Simulation summary

An O atom (bonded to 1 In, 1 Ga and 1 Zn; 3.56 Å from the defect) at interstitial H (charge +1; as a hydroxyl; nearest metals In at 2.7 Å, In at 2.8 Å, Zn at 2.9 Å, In at 3.2 Å and In at 3.6 Å) in amorphous InGaZnO4 of low density (4.75 g/cm³) was studied in HSE06 on r2SCAN geometries (remark: such values missed their lab check; a learned potential made the glass; includes a lasting rearrangement of the glass), where its oxygen-17 quadrupolar coupling C_Q equals 5.42 MHz.